Simulation summary

At the HSE06+D3(BJ) level, Nb2 Pt1 S4 Se2 (space group C2/m) ((010) in-plane biaxial strain of -2.4%) shows a density of states within about 0.2 eV of the Fermi energy of 0.126 states/eV per atom.
At the r²SCAN level, As1 Au3 Ba1 Pb4 Sr1 (space group Pmm2) (lattice parameters set to BaSrAu3Al4As values) shows a mean nearest-neighbor separation of 2.748 angstrom and a mean distance between the Pb site and its first-shell neighbors of 2.649 angstrom.
At the MACE-MPA-0 (machine-learned potential) level, Ba1 Ca3 Cu2 Rh6 (space group R3m) shows a lowest zone-center optical phonon frequency (negative if imaginary) of 64.46 cm⁻¹.
According to r2SCAN+D3(BJ), Fe1 Mg1 Se1 (space group P-3m1) has a net spin moment of 0.9 μB/atom.
At the GGA-PBEsol level, Cu2 In1 Y2 (space group P4/mbm) shows a lattice parameter along the a axis of 7.388 angstrom, a lattice parameter c of 3.739 angstrom, a ρ of 6.830 g/cm^3 and a mean nearest-neighbor separation of 2.736 angstrom.
According to BEEF-vdW, Ba3 Pb2 Si2 Zn2 (space group Cm) has a density of states within about 0.2 eV of the Fermi energy of 0.250 states/eV per atom.
Measurements on unstrained In2O3 (corundum (α), R-3c) find an optical gap of 3.7 eV. According to HSE06, corundum-type indium oxide (space group R-3c) (-4.5% uniaxial deformation along [1-100]) has a theoretical band-gap energy of 2.7 eV.
At the r²SCAN level, C5 Cr1 Mo2 W2 (space group Amm2) ((001) in-plane biaxial strain of -4.5%) shows a longest C bond length in the first coordination shell of 2.175 angstrom and a relative change in the (001) interplanar spacing of 2.913 %.
At the SevenNet-l3i5 (machine-learned potential) level, Mg1 O3 Zn2 (space group I-4m2) shows an enthalpy of formation of -1.8 eV atom⁻¹.
At the PBEsol+DMFT level, Ga1 Mn1 Ni1 Pd1 (space group I-4m2) ((001) in-plane biaxial strain of -1%) shows a largest persistent d-electron local moment in the paramagnet of 3.567 μ_B and a highest instantaneous on-site magnetic moment of the d electrons of 3.711 μ_B.
According to r2SCAN+rVV10, LaNi (space group Cmcm) (+2% biaxial strain in the (001) plane) has a V/N of 23 Å³ per atom.
At the r2SCAN+D3(BJ) level, C14H8CuP6O2 (space group P-1) (at 3 GPa) shows a ρ of 2.216 g/cm^3, a mean nearest-neighbor separation of 1.300 angstrom and a mean distance between the P site and its first-shell neighbors of 1.683 angstrom.